crystal	space group	system	theory	result	experimental value
Cs2CeCl6 (cesium hexachlorocerate(IV))	P-3m1, no. 164	-	DD-r²SCANH with spin-orbit coupling	DD-r2SCANH minimum direct gap minus fundamental gap 0.04 eV	-
SrBiCl	P4/nmm, no. 129	-	r²SCAN+rVV10	calculated band gap 0.0 eV	-
CaGaSn	Pnma	-	DFT (r2SCAN)	net magnetization 0.0 μB per atom	-
(H3O)PbI3	Ama2, no. 40	-	hybrid DFT (HSE06)	calculated band gap 3.1 eV	-
CsBa2I4Cl	I4/mcm, no. 140	-	r²SCAN+rVV10	heat of formation -2.2 eV/atom	-
AgAuAl2Te4	I-4	-	DD-r²SCANH with spin-orbit coupling	DD-r2SCANH minimum direct gap minus fundamental gap 0.00 eV	-
LuSiB3O8	Pna21, no. 33	-	DFT (r2SCAN)	net magnetization 0.0 μB per atom	-
AgTe2	P-3m1	-	r²SCAN+rVV10, from the optical spectrum	plasma frequency ωp of the free electrons 6.97 eV	-
orthorhombic Ca2Si	Pnma	-	hybrid DFT (HSE06)	atomic volume 28 Å³/atom	-
Na2PdC2	P-3m1	-	r²SCAN+rVV10	heat of formation 0.0 eV/atom	-
genthelvite (Zn4Be3Si3O12S)	-	-	DFT (r2SCAN)	ρ 3.73 g/cc; energy relative to competing phases -27 meV/atom; cohesive energy Ec 5.49 eV/atom	density 3.62 g/cm³ (genthelvite, measured specific gravity)
CdUO4	Cmmm	temperature: 300	Boltzmann equation in PET-OMat, on a structure that the potential relaxed and DFT didn't	mean lattice thermal conductivity κL at 300 K (BTE, machine learning potential) 7.53 W/m-K; phonon thermal conductivity in the direction of highest conductivity at 300 K from Boltzmann transport calculations with an ML potential 11.64 W/m-K; lowest directional lattice thermal conductivity at 300 K from the Boltzmann transport equation with a machine-learning interatomic potential 4.11 W/m-K; highest-to-lowest directional ratio of lattice thermal conductivity κl at 300 K obtained by solving the BTE with a machine learning potential (MLP) 2.83; average lattice thermal conductivity without isotope scattering at 300 K from the Boltzmann transport equation with a machine-learned interatomic potential 7.56 W/m-K; average phonon linewidth as a percentage of frequency at 300 K from a BTE calculation with a machine learning potential (MLP) 2.9 %	-